DFT results

monoclinic HfO2 (space group P21/c), Ir on Hf's site, charge -2, spin 1/2, about C1 symmetry, nucleus: O with 3 Hf at 2.04 to 2.13 Å, 3.03 Å from the atom with the most spin
functional: r2SCAN on HSE06 geometries
remark: this charge is never the stable one; the sign means little, as η is near 1
¹⁷O quadrupole coupling constant: 0.71 MHz

HfZrO$_{4}$ (space group Pc), Ga$_{\mathrm{Hf}}$–N$_{\mathrm{O}}$ complex, polar orthorhombic phase, Hf and Zr in alternate (001) planes, charge +1, spin 1/2, on the O site with 2 Hf and 1 Zr at a mean 2.11 Å, about C1 symmetry, nucleus: O with 2 Zr at 2.03 to 2.16 Å and 1 Hf at 2.10 Å, 2.61 Å from the atom with the most spin
functional: r2SCAN on HSE06 geometries
¹⁷O quadrupole coupling constant: 1.56 MHz
net unpaired spin inside the atomic Voronoi polyhedron: 0.034 electrons

rock-salt MgO, Al$_{\mathrm{Mg}}$–N$_{\mathrm{O}}$ complex, charge +1, spin 1/2, about C2v symmetry, nucleus: O with 6 Mg at 2.08 to 2.11 Å, 3.01 Å from the atom with the most spin, mean of 2 alike
functional: r2SCAN on HSE06 geometries
¹⁷O quadrupole coupling constant: 0.40 MHz
net unpaired spin inside the atomic Voronoi polyhedron: -0.002 electrons

α-Al2O3 (space group R-3c), Au on Al's site, charge -1, spin 1/2, about C1 symmetry, nucleus: O with 3 Al at 1.80 to 1.94 Å and 1 Au at 2.05 Å, 2.05 Å from the atom with the most spin
functional: DFT-HSE06
remark: the sign means little, as η is near 1
¹⁷O quadrupole coupling constant: 2.76 MHz
quadrupolar asymmetry parameter η$_{Q}$: 0.96

rutile GeO$_{2}$ (space group P4$_{2}$/mnm), N$_{\mathrm{O}}$–N$_{\mathrm{O}}$ complex, charge -1, spin 1/2, about C1 symmetry, nucleus: O with 3 Ge at 1.86 to 2.00 Å, 2.68 Å from the atom with the most spin
functional: r2SCAN on HSE06 geometries
¹⁷O quadrupole coupling constant: 7.70 MHz
net unpaired spin inside the atomic Voronoi polyhedron: 0.014 electrons

ZrSiO4 (space group I41/amd), Al on Si's site, charge 0, spin 1/2, about Cs symmetry, nucleus: O with 1 Si at 1.63 Å and 2 Zr at 2.13 to 2.31 Å, 2.8 Å from the atom with the most spin, mean of 2 alike
functional: r2SCAN on HSE06 geometries
remark: a lower, rearranged state exists
¹⁷O quadrupole coupling constant: 2.50 MHz
net unpaired spin inside the atomic Voronoi polyhedron: 0.038 electrons

rutile (TiO$_{2}$), point defect Mo$_{\mathrm{Ti}}$, charge 0, spin 1, about C2h symmetry, nucleus: O with 2 Ti at 1.89 to 1.95 Å and 1 Mo at 2.05 Å, 2.05 Å from the atom with the most spin, mean of 2 alike
functional: r2SCAN on HSE06 geometries
remark: the sign means little, as η is near 1
¹⁷O quadrupole coupling constant: 1.76 MHz

cubic Y$_{2}$O$_{3}$ (space group Ia$\bar{3}$), Si$_{\mathrm{Y}}$–Si$_{\mathrm{Y}}$ complex, charge +1, spin 1/2, on the Y site with 6 O at a mean 2.28 Å and the Y site with 6 O at a mean 2.28 Å, about C1 symmetry, nucleus: O with 4 Y at 2.22 to 2.39 Å, 2.39 Å from the atom with the most spin
functional: r2SCAN on HSE06 geometries
remark: this charge is never the stable one
¹⁷O quadrupole coupling constant: -1.14 MHz
net unpaired spin inside the atomic Voronoi polyhedron: 0.059 electrons

monoclinic ZrO$_{2}$, Nb$_{\mathrm{Zr}}$–H$_{\mathrm{i}}$ complex, charge -1, spin 1/2, about C1 symmetry, nucleus: O with 3 Zr at 2.15 to 2.20 Å, 1 H at 2.26 Å and 1 Nb at 2.26 Å, 2.26 Å from the atom with the most spin
functional: DD-PBE0 on HSE06 geometries
remark: the sign means little, as η is near 1
¹⁷O quadrupole coupling constant: 0.92 MHz

α-quartz SiO2 (space group P3221), Mg on Si's site next to interstitial Cu, charge +2, spin 3/2, about C1 symmetry, nucleus: O with 1 Si at 1.62 Å, 1 Mg at 1.91 Å and 1 Cu at 1.92 Å, 3.24 Å from the atom with the most spin
functional: r2SCAN on HSE06 geometries
remark: the sign means little, as η is near 1
¹⁷O quadrupole coupling constant: -4.32 MHz

rutile SnO$_{2}$, point defect Ru$_{\mathrm{Sn}}$, charge 0, spin 1, about D2h symmetry, nucleus: O with 3 Sn at 2.06 to 2.07 Å, 4.25 Å from the atom with the most spin, mean of 8 alike
functional: r2SCAN on HSE06 geometries
¹⁷O quadrupole coupling constant: 6.38 MHz
net unpaired spin inside the atomic Voronoi polyhedron: 0.003 electrons

hexagonal La2O3 (space group P-3m1), N on O's site next to interstitial H, charge +1, spin 1/2, on the O site with 6 La at a mean 2.73 Å, about C1 symmetry, nucleus: O with 4 La at 2.39 to 2.49 Å and 1 H at 2.41 Å, 3.02 Å from the atom with the most spin
functional: r2SCAN on HSE06 geometries
remark: this charge is never the stable one
¹⁷O quadrupole coupling constant: -1.07 MHz
net unpaired spin inside the atomic Voronoi polyhedron: 0.035 electrons

wurtzite ZnO (space group P6$_{3}$mc), point defect Pd$_{\mathrm{Zn}}$, charge -1, spin 1/2, about Cs symmetry, nucleus: O with 3 Zn at 1.90 to 1.91 Å, 2.61 Å from the atom with the most spin
functional: r2SCAN on HSE06 geometries
¹⁷O quadrupole coupling constant: 2.94 MHz
net unpaired spin inside the atomic Voronoi polyhedron: 0.005 electrons

HfSiO4 (space group I41/amd), F on O's site next to a vacancy of O, charge -2, spin 1/2, about Cs symmetry, nucleus: O with 1 Si at 1.75 Å and 2 Hf at 2.08 to 2.20 Å, 3.91 Å from the atom with the most spin, mean of 2 alike
functional: DD-PBE0 on HSE06 geometries
remark: the sign means little, as η is near 1
¹⁷O quadrupole coupling constant: -3.05 MHz

β-Ga2O3 (space group C2/m), F on O's site next to Li on Ga's site, charge 0, spin 1/2, on the Ga site with 4 O at a mean 1.84 Å and the O site with 3 Ga at a mean 1.91 Å, about C1 symmetry, nucleus: O with 3 Ga at 1.85 to 1.99 Å, 2.54 Å from the atom with the most spin
functional: r2SCAN on HSE06 geometries
¹⁷O quadrupole coupling constant: 2.90 MHz
net unpaired spin inside the atomic Voronoi polyhedron: 0.152 electrons